1. a free-standing (101) film of 6 cation layers cut from tetragonal (P42/nmc) ZrO2, indexed on a 3.6 × 3.6 × 5.2 Å cell, bare, doped with 1 Al for Zr and 1 F for O per 45 Å² cell, dopants in the middle layers: r²SCAN+rVV10 (remark: not checked against measurements) solution energy per Al, taking up corundum and HF and giving off monoclinic ZrO2 and H2O 0.210 eV per Al, magnitude of the doping-induced change in the vacuum-level step 0.04 eV
2. vacuum-separated HfO2 (111) slab containing 6 cation planes and constructed from the non-centrosymmetric orthorhombic structure (space group Pca2_1), polar axis c, with 1 × (OH⁻ added on the positive face and H⁺ added on the negative face), doped with 1 Al for Hf and 1 interstitial H per 45 Å² cell, dopants in the outermost cation layer at the polarization's positive face: r²SCAN+rVV10 (remark: not checked against measurements) solution energy (corundum and H2O consumed, monoclinic HfO2 formed) -0.410 eV per Al